r2SCAN-D4/SMD//B3LYP-D4 with no outer waters gives the aqueous conversion of [Au(C2H7NO)2(H2O)]³⁺ (square planar, singlet, ligand bound by 1 alcohol OH and 2 amine N, protonated at alcohol O and coordinated alcohol O) to [Au(C2H7NO)2(H2O)2]³⁺ (square planar, singlet, ligand bound by 2 amine N, protonated at alcohol O ×2) (balanced by liquid water; ligand, in any protonation state: ethanolamine) (remark: not checked against measurements) a ΔG⦵ at 25 °C of -0.9 kJ mol⁻¹.
LC-ωPBE-D3(BJ)/SMD//B3LYP-D4 with no outer waters predicts that the aqueous conversion of [Y(SO4)(OH)(H2O)6] (dodecahedral, singlet, ligand bound by 1 sulfuryl O) to [Y(SO4)(OH)(H2O)5] (pentagonal bipyramidal, singlet, ligand bound by 1 sulfuryl O) (balanced by liquid water; ligand, in any protonation state: sulfate) (remark: not checked against measurements) has a ΔG⦵ at 25 °C of 8.3 kJ mol⁻¹.
LC-ωPBE-D3(BJ)/SMD//B3LYP-D4 with no outer waters gives the aqueous conversion of [Fe(C4H2O4)(H2O)4]⁺ (octahedral, sextet, ligand bound by 2 carboxyl O) to [Fe(C4H3O4)(OH)(H2O)4]⁺ (octahedral, sextet, ligand bound by 1 carboxyl O, protonated at carboxyl O) (balanced by liquid water; ligand, in any protonation state: maleate) (remark: not checked against measurements) a ΔG⦵ at 25 °C of 7.1 kJ mol⁻¹.
LC-ωPBE-D3(BJ)/SMD//B3LYP-D4 with no outer waters predicts that the aqueous conversion of [Ti(C3H2O4)2(OH)(H2O)]⁻ (octahedral, singlet, ligand bound by 4 carboxyl O) to [TiO(C3H2O4)(C3H3O4)]⁻ (square pyramidal, singlet, ligand bound by 4 carboxyl O, protonated at carboxyl O) (balanced by liquid water; ligand, in any protonation state: malonate) (remark: not checked against measurements) has a ΔG⦵ at 25 °C of 10.9 kJ mol⁻¹.
ωB97M-V/SMD//B3LYP-D4 with 12 explicit outer waters and a learned potential's vibrations predicts that the aqueous conversion of [Zr(C8H4O4)(OH)2(H2O)3] (capped trigonal prismatic, singlet, ligand bound by 2 carboxyl O) to [Zr(C8H4O4)(OH)2(H2O)2] (octahedral, singlet, ligand bound by 2 carboxyl O) (balanced by liquid water; ligand, in any protonation state: phthalate) (remark: not checked against measurements; unsure by about 10 kJ/mol) has a ΔG⦵ at 25 °C of 2.0 kJ mol⁻¹.
r2SCAN-D4/SMD//B3LYP-D4 with no outer waters predicts that the aqueous conversion of [WO2(H3SiO4)2(OH)]⁻ (distorted trigonal bipyramidal, singlet, ligand bound by 2 O, protonated at O ×6) to [WO2(H2SiO4)(H3SiO4)(H2O)]⁻ (octahedral, singlet, ligand bound by 3 O, protonated at O ×5) (balanced by liquid water; ligand, in any protonation state: silicate) (remark: not checked against measurements) has a ΔG⦵ at 25 °C of 13.3 kJ mol⁻¹.
ωB97M-V/SMD//B3LYP-D4 with no outer waters predicts that the aqueous conversion of [Co(C2H3O2)2(H2O)4]⁺ (octahedral, singlet, ligand bound by 2 carboxyl O) to [Co(C2H3O2)2(H2O)3]⁺ (octahedral, singlet, ligand bound by 3 carboxyl O) (balanced by liquid water; ligand, in any protonation state: acetate) (remark: not checked against measurements) has a ΔG⦵ at 25 °C of 4.2 kJ mol⁻¹.
ωB97M-V/SMD//B3LYP-D4 with no outer waters predicts that the aqueous conversion of [WF4(H2O)2] (octahedral, triplet) to [WF4(H2O)2] (octahedral, singlet) (remark: not checked against measurements) has a ΔG⦵ at 25 °C of 58.4 kJ mol⁻¹.